| crystal | theory | angle of spin canting [degrees] | weak ferromagnetic moment per magnetic atom [μB] |
|---|---|---|---|
| orthorhombic LuCrO3 | r2SCAN+U with spin-orbit coupling | 2.19 | 0.108 |